Simulation summary

* out-diffusion of O at Si-terminated C49-TiSi2(021), axes a < c < b, the most weakly bound atom of an adsorbed layer of 9.8 O atoms/nm² (8 per cell), with the others left on the surface, from its most stable site up to 2.37 Å deep to that on the surface: RPBE on rescaled rev-vdW-DF2 geometries (remark: not checked against measurements; the real surface would probably be partly covered by its own adatoms; the layer reconstructs the surface, and other reconstructions may be lower; a whole plane shifted sideways, so it may depend on the slab's size; metastable, as a structure with another adatom moved lies over 1 eV lower; the highest saddle may be that of a move along the surface; not the effective barrier, as the route passes a lower minimum that would trap the atom) energy of the saddle point relative to the starting site, without zero-point energy 0.32 eV
* Si diffusion toward the bulk at the Pd(111) surface, 1.7 Si atoms/nm², from its most stable site on the surface to that 2.15 to 4.3 Å deep: BEEF-vdW on rescaled rev-vdW-DF2 geometries (remark: not checked against measurements; the saddle leads to a state with a displaced host atom; not the effective barrier, as the route passes a lower minimum that would trap the atom) energy of the saddle point relative to the starting site, without zero-point energy 0.46 eV
* F diffusing inward at the Al-terminated γ-TiAl(110) surface, indices of the four-atom cell, the most weakly bound atom of an adsorbed layer of 10.2 F atoms/nm² (7 per cell), with the others left on the surface, from its most stable site up to 2.15 Å deep to that 2.15 to 5 Å deep: RPBE on rescaled rev-vdW-DF2 geometries (remark: not checked against measurements; metastable, as a structure with another adatom moved lies lower; a whole plane shifted sideways, so it may depend on the slab's size; not the effective barrier, as the route passes a lower minimum that would trap the atom) energy of the saddle point relative to the starting site, without zero-point energy 0.34 eV
* inward diffusion of H on Ni-terminated δ-Ni2Si (100), axes b < a < c, the most weakly bound atom of an adsorbed layer of 9.6 H atoms/nm² (5 per cell), with the others left on the surface, from its most stable site up to 2.15 Å deep to that 2.15 to 4.3 Å deep: r2SCAN+rVV10 on rescaled rev-vdW-DF2 geometries (remark: not checked against measurements; not the effective barrier, as the route passes a lower minimum that would trap the atom) energy of the saddle point relative to the starting site, without zero-point energy 0.66 eV
* outward diffusion of N at the Si-terminated hexagonal MoSi2(10-11) surface, the most weakly bound atom of an adsorbed layer of 5.6 N atoms/nm² (4 per cell), with the others left on the surface, from its most stable site up to 2.15 Å deep to that on the surface: RPBE on rescaled rev-vdW-DF2 geometries (remark: not checked against measurements; the layer reconstructs the surface, and other reconstructions may be lower; metastable, as a structure with another adatom moved lies lower; a whole plane shifted sideways, so it may depend on the slab's size; a lower route may have been missed; the saddle leads to a state with another adatom moved; not the effective barrier, as the route passes a lower minimum that would trap the atom) energy of the saddle point relative to the starting site, without zero-point energy 0.36 eV
* inward diffusion of N at the Al-terminated θ-CuAl2(001) surface, the most weakly bound atom of an adsorbed layer of 9.6 N atoms/nm² (7 per cell), with the others left on the surface, from its most stable site on the surface to that up to 2.15 Å deep: BEEF-vdW on rescaled rev-vdW-DF2 geometries (remark: not checked against measurements; the layer reconstructs the surface, and other reconstructions may be lower; metastable, as a structure with another adatom moved lies lower; a whole plane shifted sideways, so it may depend on the slab's size; a lower route may have been missed; a lower minimum on the outer side makes the barrier from there higher; not the effective barrier, as the route passes a lower minimum that would trap the atom) energy of the saddle point relative to the starting site, without zero-point energy 0.43 eV
* P out-diffusion at the Si-terminated tetragonal WSi2(112) surface, 1.2 P atoms/nm², from its most stable site up to 2.15 Å deep to that on the surface: r2SCAN+rVV10 on rescaled rev-vdW-DF2 geometries (remark: not checked against measurements; a host atom moved far off its site; metastable, as a structure with a displaced host atom lies over 1 eV lower; the saddle leads to a state with a displaced host atom; not the effective barrier, as the route passes a lower minimum that would trap the atom) energy of the saddle point relative to the starting site, without zero-point energy 0.18 eV
* N diffusion into the Si-terminated PtSi(011) surface, axes b < a < c, 1.3 N atoms/nm², from its most stable site on the surface to that up to 2.37 Å deep: BEEF-vdW on rescaled rev-vdW-DF2 geometries (remark: not checked against measurements; metastable, as a structure with a displaced host atom lies lower; the saddle leads to a state with a displaced host atom; not the effective barrier, as the route passes a lower minimum that would trap the atom) energy of the saddle point relative to the starting site, without zero-point energy 1.09 eV
* outward diffusion of Cl at the Co/Si-terminated CoSi(100) surface, 1.3 Cl atoms/nm², from its most stable site 2.15 to 4.3 Å deep to that on the surface: RPBE on rescaled rev-vdW-DF2 geometries (remark: not checked against measurements; metastable, as a structure with a displaced host atom lies over 1 eV lower; a lower route may have been missed; the saddle leads to a state with a displaced host atom; not the effective barrier, as the route passes a lower minimum that would trap the atom) energy of the saddle point relative to the starting site, without zero-point energy 0.07 eV